Computed values

Crystal & Symmetry & Functional & Density-of-states mass of the holes by G0W0 [mₑ] \\
\hline
Co2Si-type distrontium germanide & - & G₀W₀@r²SCAN, with spin-orbit coupling where it matters, at 300 K & 1.38 \\
RbVO3 & Pbcm & G₀W₀@r²SCAN, with spin-orbit coupling where it matters, at 300 K & 10.98 \\